Computed values

At the r²SCAN+rVV10 level, Nb substituting for Hg in cinnabar (HgS) [P3221] (1 in 12) shows a lattice constant a of 4.015 Å, a lattice constant c of 9.650 Å, a mean distance from the doped site to its 2 nearest neighbours of 2.393 Å and a change in volume per atom of -3.884 %.
At the GGA-PBEsol level, Al5 Fe1 Mn4 [P4/mmm, tetragonal] shows an elastic constant C13 of 126.6 GPa, an elastic constant C33 of 120.1 GPa, an elastic constant C44 of 138.1 GPa, a largest spin moment on one atom of 2.208 μB, a Poisson's ratio (Hill average) of 0.275 and a longitudinal speed of sound in a polycrystal of 6.450 km/s.
According to HSE, F6 Sr1 Zn2(11$\bar{2}$0) [P$\bar{3}$1m, trigonal] (d$_{slab}$ = 8.0 Å) has a calculated band gap of 6.61 eV.
At the HSE level, a film with its surfaces parallel to the (100) planes of Ga2 La2 Mg1 (thickness ≈ 8 Å, indices referred to the ordered cell, Si substituted for the outermost Ga) shows a density of states within about 0.2 eV of the Fermi level of 0.513 states/eV per atom.
At the HSE level, Cu5 Pt7(010) [C2/m, monoclinic] (d$_{slab}$ = 8.1 Å) shows a calculated band gap of 0.00 eV.
At the GGA-PBEsol level, Co4 Ga1 Sc5 [P4/mmm, tetragonal] shows a transverse speed of sound in a polycrystal of 3.083 km/s and an elastic Debye temperature of 412.8 K.
According to HSEsol, Au5 Ru4 [I4/mmm, tetragonal] has a calculated band gap of 0.00 eV.
At the r²SCAN+rVV10 level, a V$_{\mathrm{Mn}}$[0] center in Br1 Cl2 Mn1 Rb1 [I4/mcm, tetragonal] (40-site supercell) shows a net spin moment of the cell of 3 μB and a largest spin moment on one atom of 4.500 μB.
At the GGA-PBEsol level, Ge3 Si5 Ti7 W1 [Pm, monoclinic] shows a lattice constant a of 7.521 Å, a lattice constant b of 3.542 Å and a lattice constant c of 8.847 Å.
At the r²SCAN level, Al3 As4 In2 P1 [R3m, rhombohedral] shows a lattice constant a of 4.103 Å and a lattice constant c of 50.45 Å.
According to r²SCAN, a Ca$_{\mathrm{i}}$[0] center in Al1 Ca2 Ga4 Zn3 [P$\bar{4}$m2, tetragonal] (30-site supercell) has a density of states within about 0.4 eV of the Fermi level of 0.229 states/eV per atom.
According to GGA-PBEsol, a (010) film of LuYO4 (about 7 Å thick (on the ordered crystal's own axes), with La for the outermost Lu) has an ionization energy of 3.93 eV.
According to DFT-LDA, Ta2CrRu3 [R-3m] has a density of states within about 0.4 eV of the Fermi level of 1.025 states/eV per atom.
At the HSE level, In1 Pt1 Sr1(001) [P2$_{1}$3, cubic] (d$_{slab}$ = 10.5 Å) shows a calculated band gap of 0.00 eV.
At the HSE level, Heusler ScPd$_{2}$Pb(110) (d$_{slab}$ = 4.7 Å) (remark: doubtful: it includes the strain energy of another functional's geometry) shows a surface energy of 0.96 J/m².
At the GGA-PBEsol level, an As$_{\mathrm{N}}$ center (6-fold site) in Hf3 N4 Sr1 [P6$_{3}$/mmc, hexagonal] (1 in every 24 substituted) shows a density of states within about 0.4 eV of the Fermi level of 0.233 states/eV per atom.